Simulation summary

1. Ti3Pt3Ge2Si in Imm2, (100) surface, 8.3 Å film: TM EA 4.18 eV
2. PuOI in P4/nmm: rev-vdW-DF2+SOC (remark: doubtful) mean density of states in a window of roughly ±0.2 eV centred on E_F 1.669 states/eV per atom